Relaxed structures from a DFT study of one F atom on free-standing graphene with a Stone-Wales defect

They can include metastable forms, forms that only their symmetry keeps from distorting, and reference structures, such as a clean host or a free molecule. Many lattices were held, and may come from another functional. Learned potentials proposed many of the starting structures, and made any amorphous part.

A sheet (72 C and 1 F atoms), relaxed in r2SCAN+rVV10:
73
Lattice="14.7365 0 0 -7.3683 12.7622 0 0 0 14" pbc="T T F"
C 5.487 8.076 5.551
C 4.248 8.791 5.551
C 6.723 8.759 5.584
C 6.664 10.131 5.597
C 4.222 10.202 5.583
C 5.439 10.838 5.597
C 5.527 6.686 5.705
C 3.025 8.131 5.705
C 4.299 6.017 5.828
C 6.775 5.99 5.832
C 3.059 6.733 5.829
C 7.97 8.114 5.808
C 1.798 8.864 5.833
C 3.04 10.961 5.808
C 8.002 6.698 5.881
C 1.798 10.28 5.881
C 4.334 4.626 6.028
C 6.797 4.585 5.993
C 1.837 6.068 6.028
C 0.57 8.18 5.993
C 9.136 8.903 6.019
C 7.729 10.966 5.977
C 5.63 12.178 5.976
C 3.14 12.365 6.018
C 9.265 0.322 6.137
C 11.809 0.257 6.143
C 5.563 3.897 6.074
C 8.035 3.871 6.108
C 9.266 4.571 6.144
C 9.231 5.996 6.062
C 10.429 6.742 6.145
C 0.591 6.768 6.075
C -4.356 8.185 6.137
C -0.667 8.895 6.109
C -0.676 10.311 6.145
C -5.684 10.356 6.144
C 0.575 10.994 6.062
C 0.622 12.404 6.145
C 6.75 0.357 6.243
C 9.288 1.735 6.212
C 6.796 1.77 6.222
C 5.571 2.492 6.227
C 8.045 2.455 6.184
C 3.116 3.974 6.218
C 1.881 4.687 6.218
C -3.068 6.025 6.244
C -0.63 6.072 6.227
C -1.867 6.771 6.223
C -1.899 8.196 6.185
C -3.144 8.913 6.213
C 7.053 12.218 6.236
C 10.547 2.417 6.293
C 10.504 3.854 6.275
C 11.714 4.584 6.321
C -3.182 10.344 6.293
C -1.917 11.024 6.276
C -1.89 12.438 6.321
C 4.24 0.4 6.441
C 11.803 1.682 6.37
C 4.332 1.815 6.374
C 3.151 2.585 6.414
C -1.776 3.873 6.441
C 0.661 4.023 6.414
C -0.597 4.66 6.374
C -4.447 11.064 6.37
C 13.042 2.414 6.562
C -4.432 12.503 6.562
C 1.949 1.955 6.653
C 0.716 2.666 6.652
C 1.787 0.591 6.776
C -0.384 1.844 6.776
C 0.267 0.465 7.041
F 0.088 0.154 8.449

A sheet (72 C and 1 F atoms, net moment 1 μB), relaxed in r2SCAN+rVV10:
73
Lattice="14.7365 0 0 -7.3683 12.7622 0 0 0 14" pbc="T T F"
C 1.945 1.944 5.601
C 3.163 2.585 5.64
C 0.711 2.657 5.579
C 0.656 4.035 5.615
C 3.13 3.99 5.68
C 1.888 4.707 5.669
C -0.371 1.828 5.819
C 4.333 1.814 5.835
C -0.598 4.662 5.795
C 1.764 0.592 5.866
C -1.771 3.869 5.939
C 4.346 4.645 5.902
C -0.633 6.076 5.913
C 1.846 6.087 5.885
C 4.23 0.4 5.98
C 0.306 0.518 6.024
C 13.051 2.411 6.001
C 5.576 2.492 5.952
C 5.57 3.907 5.989
C 0.595 6.779 5.959
C -4.439 12.508 6.045
C 6.795 1.771 6.095
C 11.72 4.582 6.084
C -3.066 6.023 6.12
C 4.306 6.032 6.118
C 3.065 6.745 6.112
C -1.866 6.771 6.055
C -1.899 8.194 6.137
C 0.57 8.18 6.14
C -1.895 12.442 6.111
C 6.745 0.358 6.152
C 11.812 1.685 6.232
C 10.553 2.414 6.22
C 8.046 2.454 6.173
C 8.035 3.871 6.193
C 10.512 3.851 6.175
C 6.798 4.589 6.17
C 9.269 4.57 6.232
C -3.144 8.912 6.224
C -0.669 8.893 6.163
C -3.182 10.341 6.209
C -0.681 10.31 6.218
C -1.923 11.027 6.175
C 9.256 0.321 6.335
C 9.288 1.735 6.251
C 6.769 5.991 6.34
C 9.236 5.994 6.309
C 10.435 6.738 6.26
C -4.351 8.18 6.313
C 1.798 8.857 6.318
C 0.568 10.994 6.304
C -4.451 11.066 6.257
C 0.614 12.406 6.278
C 5.52 6.687 6.373
C 7.997 6.698 6.441
C 3.021 8.122 6.366
C 1.79 10.27 6.416
C 11.798 0.253 6.468
C 9.146 8.895 6.496
C -5.651 10.336 6.501
C 3.123 12.36 6.488
C 5.472 8.059 6.641
C 7.964 8.098 6.618
C 4.233 8.767 6.639
C 3.027 10.942 6.578
C 7.037 12.253 6.562
C 5.589 12.167 6.701
C 6.7 8.734 6.812
C 4.194 10.162 6.769
C 5.412 10.793 6.931
C 6.625 10.084 7.014
C 7.778 10.988 7.024
F 8.116 11.302 8.421

A sheet (72 C and 1 F atoms), relaxed in r2SCAN+rVV10:
73
Lattice="14.7365 0 0 -7.3683 12.7622 0 0 0 14" pbc="T T F"
C 5.476 8.053 5.649
C 6.711 8.727 5.628
C 6.654 10.1 5.649
C 4.2 10.176 5.647
C 4.233 8.772 5.658
C 5.418 10.812 5.651
C 7.968 8.096 5.811
C 6.773 5.98 5.947
C 5.519 6.674 5.859
C 8.003 6.683 5.913
C 3.018 8.121 5.877
C 3.029 10.95 5.851
C 5.603 12.154 5.948
C 1.792 8.862 5.979
C 9.142 8.887 5.975
C 1.785 10.275 5.96
C 7.725 10.93 5.954
C 3.132 12.359 6.014
C 9.262 0.321 6.149
C 11.808 0.252 6.096
C 6.797 4.581 6.138
C 4.297 6.015 6.087
C 9.237 5.987 6.067
C 3.059 6.736 6.093
C 10.433 6.734 6.137
C -4.354 8.177 6.109
C -5.675 10.349 6.093
C 0.568 10.998 6.125
C 9.292 1.733 6.22
C 8.038 3.865 6.18
C 9.272 4.563 6.158
C -1.904 8.197 6.242
C 0.564 8.183 6.159
C -3.146 8.911 6.206
C -0.673 8.897 6.203
C -0.689 10.317 6.213
C 7.057 12.204 6.165
C 0.619 12.405 6.19
C 6.751 0.359 6.328
C 11.814 1.684 6.294
C 6.798 1.77 6.341
C 10.556 2.413 6.259
C 8.051 2.453 6.252
C 10.513 3.848 6.259
C 5.568 3.904 6.315
C 11.72 4.583 6.337
C -3.068 6.022 6.273
C -1.869 6.775 6.308
C 0.592 6.781 6.316
C -3.194 10.339 6.296
C -4.452 11.04 6.348
C -1.923 11.027 6.333
C 5.577 2.495 6.439
C 4.342 4.641 6.351
C -0.633 6.083 6.414
C 1.844 6.087 6.352
C -1.891 12.446 6.422
C 13.052 2.418 6.501
C -1.772 3.878 6.493
C 4.267 0.413 6.607
C 0.314 0.535 6.623
C 4.341 1.815 6.63
C 3.131 3.996 6.631
C -0.598 4.675 6.572
C 1.891 4.721 6.622
C -0.37 1.848 6.709
C 0.66 4.059 6.749
C 1.736 0.621 6.791
C 3.166 2.608 6.798
C 1.946 1.979 6.92
C 0.716 2.695 6.881
C -4.428 12.455 6.884
F -4.348 12.202 8.372

A sheet (72 C and 1 F atoms, net moment 1 μB), relaxed in r2SCAN+rVV10:
73
Lattice="14.7365 0 0 -7.3683 12.7622 0 0 0 14" pbc="T T F"
C 6.699 8.72 5.607
C 6.644 10.098 5.575
C 4.192 10.17 5.633
C 5.41 10.811 5.597
C 5.466 8.048 5.656
C 4.224 8.764 5.667
C 7.952 8.093 5.789
C 3.022 10.941 5.829
C 7.726 10.927 5.819
C 6.76 5.976 5.946
C 5.508 6.668 5.87
C 7.987 6.678 5.904
C 3.009 8.11 5.888
C 9.126 8.886 5.936
C 1.779 10.263 5.943
C 5.591 12.163 5.865
C 11.794 0.246 6.042
C 9.221 5.984 6.049
C 1.784 8.848 5.978
C -5.696 10.344 6
C 7.049 12.236 6.026
C 3.124 12.355 5.975
C 9.249 0.313 6.106
C 6.785 4.575 6.128
C 9.254 4.561 6.131
C 4.289 6.01 6.096
C 3.049 6.723 6.103
C 10.421 6.732 6.116
C -4.366 8.173 6.081
C 0.56 10.984 6.089
C 0.61 12.397 6.146
C 9.278 1.728 6.169
C 8.036 2.444 6.211
C 10.537 2.413 6.206
C 10.498 3.843 6.22
C 8.024 3.861 6.154
C -1.915 8.184 6.228
C 0.557 8.165 6.161
C -3.157 8.904 6.172
C -0.681 8.884 6.187
C -3.198 10.34 6.218
C -0.691 10.301 6.167
C -1.933 11.02 6.248
C -4.457 11.069 6.232
C 6.74 0.349 6.272
C 11.805 1.688 6.256
C 6.786 1.761 6.296
C 5.557 3.898 6.305
C 4.333 4.633 6.35
C 11.706 4.575 6.311
C -3.08 6.016 6.256
C -1.881 6.761 6.305
C 0.585 6.763 6.331
C -1.902 12.434 6.33
C 5.564 2.485 6.406
C -0.643 6.056 6.435
C 1.834 6.067 6.36
C 4.231 0.394 6.484
C 13.005 2.418 6.502
C -1.791 3.859 6.495
C -4.443 12.501 6.468
C 0.317 0.501 6.566
C 4.327 1.813 6.571
C 3.122 3.987 6.625
C -0.61 4.657 6.613
C 1.883 4.696 6.628
C 1.766 0.587 6.701
C 3.161 2.593 6.761
C 0.655 4.021 6.804
C 1.944 1.963 6.924
C -0.422 1.768 7.025
C 0.73 2.672 7.008
F -0.757 1.462 8.425

A sheet (72 C and 1 F atoms), relaxed in r2SCAN+rVV10:
73
Lattice="14.7365 0 0 -7.3683 12.7622 0 0 0 14" pbc="T T F"
C 6.655 10.097 5.827
C 5.422 10.816 5.848
C 5.478 8.049 5.906
C 6.712 8.722 5.851
C 4.234 8.776 5.926
C 4.202 10.175 5.901
C 5.522 6.674 6.141
C 7.966 8.096 6.056
C 7.73 10.921 6.138
C 3.024 10.951 6.126
C 6.774 5.98 6.224
C 8.001 6.682 6.179
C 3.017 8.12 6.156
C 1.79 8.857 6.238
C 9.136 8.889 6.216
C 1.779 10.27 6.209
C 5.626 12.142 6.178
C 9.236 5.988 6.331
C -5.69 10.347 6.3
C 3.102 12.335 6.336
C 9.258 0.309 6.441
C 6.803 4.58 6.424
C 9.273 4.565 6.421
C 4.304 6.023 6.386
C 3.063 6.741 6.388
C 10.433 6.74 6.397
C -4.357 8.18 6.364
C 0.565 8.18 6.426
C -0.69 10.311 6.444
C 0.563 10.993 6.367
C 7.045 12.21 6.367
C 0.611 12.401 6.444
C 9.292 1.729 6.51
C 8.058 2.447 6.533
C 10.564 2.416 6.523
C 8.042 3.866 6.458
C 10.515 3.851 6.509
C -3.068 6.029 6.537
C -1.908 8.2 6.505
C -3.151 8.917 6.458
C -0.676 8.898 6.458
C -3.194 10.352 6.508
C -1.93 11.031 6.533
C -4.454 11.08 6.531
C 6.745 0.357 6.572
C 11.818 1.712 6.586
C 6.799 1.767 6.61
C 5.574 3.905 6.61
C 11.722 4.585 6.593
C -1.871 6.776 6.579
C 0.593 6.781 6.602
C -1.899 12.442 6.62
C 11.817 0.205 6.678
C 5.581 2.495 6.716
C 4.347 4.647 6.656
C -0.633 6.081 6.696
C 1.847 6.087 6.651
C 4.235 0.406 6.772
C 0.302 0.544 6.813
C 13.045 2.419 6.757
C -1.771 3.881 6.752
C -0.595 4.675 6.849
C -4.444 12.511 6.753
C 1.767 0.611 6.944
C 4.339 1.822 6.866
C 3.138 4.005 6.925
C 1.896 4.72 6.92
C -0.362 1.834 6.954
C 3.173 2.607 7.042
C 0.665 4.051 7.034
C 1.959 1.97 7.144
C 0.721 2.682 7.142
F 4.515 12.742 8.173
